Calculations on C2GaMo3 in P6_3/mmc, No. 194 with PET-OMat-S (machine-learned potential) yield a wavenumber of the lowest-lying optical phonon at the Brillouin zone centre (negative if imaginary) of 56.26 cm⁻¹.